Simulation summary

Compound  Symmetry  System  Theory  Average outward relaxation of the first-neighbor shell around the defect [angstrom]  Largest displacement magnitude among host-lattice atoms [angstrom]
monoclinic InN4Sc2Y  P2/m, monoclinic  point defect Vac_{In}×, 32 atoms/cell  PBEsol  0.124  0.135
orthorhombic AlAsBSb  Pmm2, orthorhombic  point defect Vac_{As}×, 32 atoms/cell  PBEsol  -0.584  2.212
rhombohedral ordered Ta0.8Nb0.2C  R-3m, rhombohedral  point defect Vac_{Nb}×, 40 atoms/cell  PBEsol  0.026  0.075
rhombohedral ordered In0.5Ga0.5Te  R-3m, rhombohedral  point defect Vac_{Ga}×, 28 atoms/cell  LDA  -0.029  0.104